Compound  Symmetry  Case  Functional  Remark  Hf-177 isotropic HFCC [MHz]  Dipolar ¹⁷⁷Hf hyperfine coupling constant T (A∥ = a_iso + 2T) [MHz]
monoclinic HfO2  P21/c  Al on Hf's site next to Zr on Hf's site, charge 0, spin 1/2, about C1 symmetry, nucleus: Hf with 7 O at 2.04 to 2.29 Å, 2.29 Å from the atom with the most spin  r2SCAN on HSE06 geometries  a lower, rearranged state exists; the isotropic part lacks core polarization  -14.2  -0.70